DFT results

* PdNiSi4 in R-3m, rhombohedral, point defect Pd_Ni^×, 24-atom cell: SCAN mean density of states in a window of roughly ±0.4 eV centred on EF 0.288 states/eV per atom
* WMoSi4 in P4/mmm, tetragonal, point defect V_Si^× (next to 1 Mo, 5 Si and 4 W), 24-atom cell: WC mean density of states in a window of roughly ±0.4 eV centred on EF 0.348 states/eV per atom
* MnVO4 in Cmmm, orthorhombic: r2SCAN meta-GGA mean density of states in a window of roughly ±0.4 eV centred on EF 0.256 states/eV per atom, spin polarization P close to the Fermi level 84.36 %, highest spin moment of any atom 2.638 Bohr magnetons
* Sc3InAl2Sb6 in P4mm, tetragonal, point defect Al_In^×, 48-atom cell: DFT-LDA mean density of states in a window of roughly ±0.4 eV centred on EF 0.435 states/eV per atom
* AgCuAl2 in R3m, rhombohedral, point defect Au_Cu, 25% Au: PW91 mean density of states in a window of roughly ±0.4 eV centred on EF 0.318 states/eV per atom
* infinite-layer CaCuO2: DFT (PBE) mean density of states in a window of roughly ±0.4 eV centred on EF 0.180 states/eV per atom
* Fe2Co3Ni3 in P-4m2, tetragonal, point defect Al_Co (next to 2 Co, 4 Fe and 6 Ni), 1 in 12: DFT (PBEsol) mean density of states in a window of roughly ±0.4 eV centred on EF 0.868 states/eV per atom, total spin magnetic moment of the cell 44.48 Bohr magnetons, highest spin moment of any atom 2.676 Bohr magnetons
* ZrAl3 in C2/m, monoclinic, point defect B_i^×, 32-atom cell: DFT-LDA mean density of states in a window of roughly ±0.4 eV centred on EF 0.310 states/eV per atom